DFT results

Task: estimate the Stillinger-Weber (force field) result for Zn7Se5Te2 [R3m, no. 160] (remark: without LO-TO splitting).
Answer: top optical phonon 326 cm-1

Task: estimate the PET-OMat-S+D3(BJ) (machine-learned potential) result for KAg2PSe4 [I-42m, no. 121] (remark: without LO-TO splitting).
Answer: top optical phonon 399 cm-1